Simulation summary

According to r²SCANh, YPdAs (space group F-43m) (fixed YPdSb cell) has a computed energy gap of 0.36 eV.

At the r2SCAN level, BaSn$_2$Te$_3$ (space group P-3m1) shows a computed energy gap of 0.97 eV.

At the HSE06 level, CaIrGaSi (space group R3m) shows a computed energy gap of 0.00 eV.

At the HSE06 level, Ba$_2$SSe (space group R-3m) shows a computed energy gap of 2.85 eV.

At the sX-LDA level, NaBiHf$_2$O$_6$ (space group Imm2) shows a computed energy gap of 3.98 eV.

According to HSE06, NbW$_2$Au$_3$ (space group P4/mmm) (fixed NbW$_2$Ir$_3$ cell) has a computed energy gap of 0.00 eV.

According to HSE06, AlB$_2$P$_2$As (space group I-4m2) ((100) plane strained biaxially by +3%, remaining dimensions unchanged) has a computed energy gap of 1.27 eV.

At the HISS+SOC level, Ge$_3$Sn (space group P-6m2) shows a computed energy gap of 0.00 eV.